{"formula": "Cu4Zr3Pd", "sg": "Im-3m", "xc": "EAM (force field)", "remark": "doubtful: the cell and its end members may not have kept one structure", "energy of mixing from CuZr and CuPd in the Pm-3m structure [meV/atom]": -80.42}
{"formula": "intermetallic Cu4ZrPd3", "sg": "Im-3m, No. 229", "xc": "DFT (PBEsol)", "remark": "doubtful: the cell and its end members may not have kept one structure", "energy of mixing from CuZr and CuPd in the Pm-3m structure [meV/atom]": -49.16}